First-principles data

[PBE+D3(BJ)] Mo3S8Ta [Imm2, No. 44], +1% uniaxial strain along [010]: a-axis length = 3.190 Å, lattice parameter b = 24.13 Å, unit cell dimension c = 5.528 Å, volumetric mass density = 5.661 g/cc, average nearest-neighbor distance = 2.411 Å, shortest Mo nearest-neighbour distance = 2.407 Å